Simulation summary

We ran r2SCAN+rVV10 on rescaled rev-vdW-DF2 geometries on B_Nb in Nb(110) (site depth 4.6 Å) (remark: the same calculation in rev-vdW-DF2 missed its lab check on pure metals) and found that its substitution energy of B for Nb (B referenced to gas-phase BH3 minus 3/2 H2, Nb to solid Nb) is 0.19 eV. We ran rev-vdW-DF2 on Zn_Mo in Mo(110) (site depth 2.1 Å) (remark: this method missed its lab check on pure metals) and found that its substitutional energy of Zn at the Mo site (μ_Zn and μ_Mo from the pure solids) is 0.65 eV and its energy change on moving the impurity to this site from an equivalent site 4.4 Å below the surface is 0.13 eV.